First-principles data

| crystal | symmetry | case | theory | remark | result |
|---|---|---|---|---|---|
| MnAu8Cu2 | C2/m, #12 | - | PBEsol+DMFT | - | largest lasting magnetic moment of any d shell in the paramagnetic regime 3.900 Bohr magnetons; instantaneous d-shell moment (maximum over sites) 3.980 Bohr magnetons |
| Co2Ga2Se5 | P-3m1 | at 1.5 GPa | PBEsol+DMFT | - | largest lasting magnetic moment of any d shell in the paramagnetic regime 0.901 Bohr magnetons; instantaneous d-shell moment (maximum over sites) 1.570 Bohr magnetons; quasiparticle mass enhancement 3.321 |
| cubic cesium manganese trichloride | - | under biaxial strain of -3% in the (001) plane | PBEsol+DMFT | - | largest lasting magnetic moment of any d shell in the paramagnetic regime 4.828 Bohr magnetons; instantaneous d-shell moment (maximum over sites) 4.845 Bohr magnetons |
| W2CoPt9 | P4/mmm, #123 | - | PBEsol+DMFT | - | largest lasting magnetic moment of any d shell in the paramagnetic regime 1.842 Bohr magnetons; instantaneous d-shell moment (maximum over sites) 1.948 Bohr magnetons |
| MnPt5Co6 | Cmmm, #65 | - | PBEsol+DMFT | - | largest lasting magnetic moment of any d shell in the paramagnetic regime 3.384 Bohr magnetons; instantaneous d-shell moment (maximum over sites) 3.599 Bohr magnetons |
| Fe2Co3In | C2/m, #12 | - | PBEsol+DMFT | - | largest lasting magnetic moment of any d shell in the paramagnetic regime 2.257 Bohr magnetons; instantaneous d-shell moment (maximum over sites) 2.570 Bohr magnetons |
| trirutile Ta2VO6 | - | under biaxial strain of +2% in the (001) plane | PBEsol+DMFT | not the ground state | largest lasting magnetic moment of any d shell in the paramagnetic regime 2.891 Bohr magnetons; instantaneous d-shell moment (maximum over sites) 2.991 Bohr magnetons |
| CoPt2Zn | P4mm, #99 | - | PBEsol+DMFT | - | largest lasting magnetic moment of any d shell in the paramagnetic regime 1.229 Bohr magnetons; instantaneous d-shell moment (maximum over sites) 1.692 Bohr magnetons; quasiparticle mass enhancement 3.158 |